Simulation summary

[PBEsol] Sc2CuO4 [No. 130] (remark: not the ground state): C13 = 99.02 GPa, C33 = 309.4 GPa, C44 = 67.94 GPa, largest on-site spin moment = 0.519 μB, Hill-averaged Poisson ratio = 0.304, longitudinal acoustic velocity (polycrystalline average) = 7.451 km/s
[PBEsol] MgCa2F6 [No. 162]: C13 = 57.82 GPa, C33 = 83.25 GPa, C44 = 48.47 GPa, Hill-averaged Poisson ratio = 0.296, longitudinal acoustic velocity (polycrystalline average) = 6.443 km/s, v_t (polycrystal) = 3.468 km/s
[HISS] Pt2CuZn [No. 123]: C13 = 172.8 GPa, C33 = 214.0 GPa, C44 = 95.35 GPa, Hill-averaged Poisson ratio = 0.342, longitudinal acoustic velocity (polycrystalline average) = 4.304 km/s, v_t (polycrystal) = 2.108 km/s
[r2SCAN] TlPbI3 [R-3]: C13 = 13.39 GPa, C33 = 17.19 GPa, C44 = 5.02 GPa, Hill-averaged Poisson ratio = 0.410, longitudinal acoustic velocity (polycrystalline average) = 1.845 km/s, v_t (polycrystal) = 0.721 km/s
[BLYP] CaZn3O4 [P-4m2]: C13 = 115.7 GPa, C33 = 143.0 GPa, C44 = 41.20 GPa, Hill-averaged Poisson ratio = 0.379, longitudinal acoustic velocity (polycrystalline average) = 6.152 km/s, v_t (polycrystal) = 2.717 km/s
[r2SCAN+D3(BJ)] SiSbSe3 [No. 148]: C13 = 11.32 GPa, C33 = 28.98 GPa, C44 = 8.66 GPa, Hill-averaged Poisson ratio = 0.280
[PBEsol] Sr4Sb2O [No. 107]: C13 = 25.76 GPa, C33 = 55.87 GPa, C44 = 24.87 GPa, Hill-averaged Poisson ratio = 0.234, longitudinal acoustic velocity (polycrystalline average) = 4.015 km/s, v_t (polycrystal) = 2.367 km/s
[PBEsol] Pb4CdSTe4 [No. 160]: C13 = 38.97 GPa, C33 = 67.45 GPa, C44 = 26.38 GPa, Hill-averaged Poisson ratio = 0.317, longitudinal acoustic velocity (polycrystalline average) = 3.082 km/s, v_t (polycrystal) = 1.594 km/s
[PBEsol] Mo2Co3Ag [No. 187]: C13 = 129.2 GPa, C33 = 360.0 GPa, C44 = 66.91 GPa, largest on-site spin moment = 0.574 μB, Hill-averaged Poisson ratio = 0.356, longitudinal acoustic velocity (polycrystalline average) = 5.474 km/s
[PBEsol] WCuAl2 [No. 139]: C13 = 125.5 GPa, C33 = 224.3 GPa, C44 = 67.02 GPa, Hill-averaged Poisson ratio = 0.327, longitudinal acoustic velocity (polycrystalline average) = 5.365 km/s, v_t (polycrystal) = 2.720 km/s
[PBEsol] B5As2P3 [No. 160]: C13 = 42.94 GPa, C33 = 386.6 GPa, C44 = 135.4 GPa, Hill-averaged Poisson ratio = 0.142, Vickers hardness predicted by an empirical model = 22.27 GPa, longitudinal acoustic velocity (polycrystalline average) = 9.410 km/s
[PBEsol] Mg2Cd2ZnTe5 [No. 160]: C13 = 27.26 GPa, C33 = 67.24 GPa, C44 = 11.82 GPa, Hill-averaged Poisson ratio = 0.344, longitudinal acoustic velocity (polycrystalline average) = 3.437 km/s, v_t (polycrystal) = 1.675 km/s
[PBEsol] CsTl2InCl6 [No. 146]: C13 = 13.05 GPa, C33 = 15.82 GPa, C44 = 5.75 GPa, Hill-averaged Poisson ratio = 0.400, longitudinal acoustic velocity (polycrystalline average) = 2.236 km/s, v_t (polycrystal) = 0.913 km/s
[HSE06] VPd [P4/mmm]: C13 = 145.7 GPa, C33 = 361.8 GPa, C44 = 118.7 GPa, Hill-averaged Poisson ratio = 0.302, longitudinal acoustic velocity (polycrystalline average) = 6.098 km/s, v_t (polycrystal) = 3.249 km/s
[GFN1-xTB (tight binding)] SnSi5C6 [No. 115]: C13 = 135.1 GPa, C33 = 302.8 GPa, C44 = 147.0 GPa, Hill-averaged Poisson ratio = 0.243, Vickers hardness predicted by an empirical model = 18.52 GPa, longitudinal acoustic velocity (polycrystalline average) = 9.555 km/s
[LDA] HgHfI6 [No. 148]: C13 = 21.98 GPa, C33 = 55.22 GPa, C44 = 12.53 GPa, Hill-averaged Poisson ratio = 0.314, longitudinal acoustic velocity (polycrystalline average) = 2.722 km/s, v_t (polycrystal) = 1.417 km/s